When Pb2ZnBr6 [I4/mmm] is calculated with DFT (LDA), the average electron effective mass is 0.26 m_0. When CdZnTe2 [P3m1] is calculated with DFT-PBEsol, the average electron effective mass is 0.07 m_0. When Mg5Zn2O7 [R-3m] is calculated with DFT-PBEsol, the average electron effective mass is 0.32 m_0. When Ca4Al2TaNbO12 [I4/mmm] is calculated with r²SCAN+rVV10 (remark: doubtful), the average electron effective mass is 0.43 m_0. Experiment gives unstrained ZnO (hexagonal (C6v), P63mc) an electron mass of 0.28 m_e (single crystal). When ZnO [F-43m] (+3% biaxial strain in the (111) plane) is calculated with DFT-PBEsol, the average electron effective mass is 0.10 m_0. When GaAlP2 [P-4m2] (in the InAlP2 lattice) is calculated with DFT-PBE (remark: doubtful), the average electron effective mass is 0.11 m_0. When a 2D sheet of HAlO2 (in-plane uniaxial ε = +1.2%, ⊥ shortest lattice translation) is calculated with DFT-PBE (remark: doubtful: the differences between the cells may be largely numerical noise or rounding), the average electron effective mass is 0.68 m_0. We ran DFT-PBEsol on MgCdZn2Se4 [Pm] and found that its average electron effective mass is 0.11 m_0. When Sn3Si3N8 [Pm] (+1.2% (010) biaxial strain) is calculated with DFT-r2SCAN, the average electron effective mass is 0.30 m_0. When BaAl2HfO6 [P4/mmm] is calculated with DFT-r2SCAN, the average electron effective mass is 0.58 m_0. We ran DFT-PBEsol on BaSrTi2O6 [P4/mmm] and found that its average electron effective mass is 0.56 m_0. When Rb2GeSe3 [C2/m] is calculated with DFT-PBEsol, the average electron effective mass is 0.94 m_0. When Mg6SSe5 [R3] is calculated with DFT-r2SCAN, the average electron effective mass is 0.23 m_0. When Pb6Se5Te [P3m1] is calculated with revPBE, the average electron effective mass is 0.23 m_0. We ran DFT (LDA) on AlBN2 [R3m] (uniaxial strain ∥ [0001]: -0.5%) and found that its average electron effective mass is 0.41 m_0. When Sn2ZrTiO6 [Pmm2] (uniaxial strain ∥ [001]: +3%) is calculated with optB88-vdW (remark: doubtful), the average electron effective mass is 1.44 m_0. We ran rVV10 on Sn4S2TeSe [Pm] ((001)-plane biaxial strain: +2.4%, cell clamped out of plane) (remark: doubtful) and found that its average electron effective mass is 0.37 m_0. When BaCaSn2O6 [P4/mmm] is calculated with DFT (LDA), the average electron effective mass is 0.19 m_0. We ran DFT-PBE on Sc3Y2Al3N8 [Cm] (-2.4% (010) biaxial strain) and found that its average electron effective mass is 0.39 m_0. When Ba2Hf7Se16 [R-3] is calculated with DFT-PBEsol, the average electron effective mass is 0.94 m_0. When tetragonal PbTiO3 [P4mm] (-1.6% uniaxial strain along [110]) is calculated with optB88-vdW (remark: doubtful), the average electron effective mass is 0.82 m_0. We ran DFT-PBEsol on phosgenite-type Pb2CO3Br2 and found that its average electron effective mass is 0.51 m_0. When Bi2OSeTe [R3m] is calculated with DFT-PBE, the average electron effective mass is 0.20 m_0. We ran DFT (LDA) on hafnium germanate [P-421m] and found that its average electron effective mass is 0.39 m_0.